TaWNiAl (space group F$\bar{4}$3m) by HSE → theoretical band gap 0.0 eV
RhAgP$_{2}$O$_{8}$ (space group C2/m), +1% biaxial strain in the (001) plane by PBEsol+DMFT → theoretical band gap 0.0 eV
AgBi (space group Cmcm), on the lattice of AgSn by GGA-PBEsol → theoretical band gap 0.0 eV [measured: unstrained AgBi (phase not stated): band gap = 0 eV (a metal, no gap)]
germanium carbide (GeC) (space group P6$_{3}$/mmc), -3.6% uniaxial strain along [0001] by HSEsol → theoretical band gap 0.7 eV
alpha-bismuth, +1.5% shear strain between [1-100] and [11-20] by HSE → theoretical band gap 0.0 eV [measured: unstrained Bi (R-3m): smallest direct gap = 0.01 eV (semimetal, gap at L point, approximate)]
CrS (space group P63/mmc), +2.4% biaxial strain in the (0001) plane, other dimensions held by PBEsol+SOC → theoretical band gap 0.0 eV
SrCuTeO$_{6}$ (space group P312) by PBEsol+DMFT → theoretical band gap 0.0 eV
Ti$_{3}$Si$_{3}$CN$_{5}$ (space group P3m1) by GGA-PBEsol → theoretical band gap 0.0 eV
Lu$_{2}$ZrTaN$_{4}$ (space group P2/m), on the lattice of Sc2ZrTaN4 by GGA-PBEsol → theoretical band gap 0.0 eV
Sc$_{5}$InTe$_{4}$ (space group I4/m), at 0.5 GPa by HSE → theoretical band gap 0.0 eV
MgCd$_{3}$Zn$_{2}$S$_{6}$ (space group P3m1), -1% biaxial strain in the (11-20) plane by DFT-LDA → theoretical band gap 1.4 eV
Pt$_{7}$Sb (space group Fm$\bar{3}$m) by LDA (VWN) → theoretical band gap 0.0 eV
Mg$_{2}$HfPb (space group P4/mmm), +2.25% shear strain between [100] and [001] by r²SCAN → theoretical band gap 0.0 eV
AlSnO$_{3}$ (space group P$\bar{3}$1m) by GGA-PBEsol → theoretical band gap 2.0 eV
SeTe (space group C2/m), +2% biaxial strain in the (001) plane, other dimensions held by HSE06+D3(BJ) → theoretical band gap 0.0 eV [measured: unstrained Se0.5Te0.5 (alloy, P3121): optical gap = 0.75 eV (approximate, nominal composition, optical absorption)]
TaCo (space group Pnma) by HISS → theoretical band gap 0.0 eV
KSnTe2 (space group I4/mcm) by HSE → theoretical band gap 0.0 eV
molybdenum trifluoride (MoF$_{3}$) (space group Pm$\bar{3}$m) by PBEsol+DMFT → theoretical band gap 2.1 eV
HgBeP (space group P6$_{3}$/mmc) by HSE → theoretical band gap 0.0 eV
Bi$_{2}$S$_{2}$Se (space group Immm) by HSE → theoretical band gap 1.3 eV
CsCl-type barium oxide (space group Pm$\bar{3}$m) by HSE → theoretical band gap 3.2 eV [measured: BaO (phase not stated): band gap = 3.98 eV (2 K, direct, at X)]
PdAu5Cu4 (space group Cmmm) by PBEsol+DMFT → theoretical band gap 0.0 eV
C$_{14}$H$_{14}$B$_{2}$N$_{2}$O$_{12}$Pt (space group P$\bar{1}$) by HSE06+D3(BJ) → theoretical band gap 3.0 eV
ilmenite-type zinc metatitanate, +2% biaxial strain in the (0001) plane by HSEsol → theoretical band gap 4.7 eV [measured: unstrained ZnTiO3 (R-3): band gap = 3.1 eV]